Computed values

Within DFT-HSE06, a Cu_Al center in aluminium arsenide (AlAs) (most stable geometry for each charge state) (remark: the spin is unsure; not checked against measurements) is found to have a P_min (q = 0), lowest principal value of the elastic dipole tensor P_ij (P > 0 for expansion) of -3.9 eV, an intermediate eigenvalue of the elastic dipole tensor in charge state 0 (positive for lattice expansion) of -3.1 eV and a highest principal component of the elastic dipole tensor, P_max (charge state 0, positive for expansion of the host) of 2.7 eV.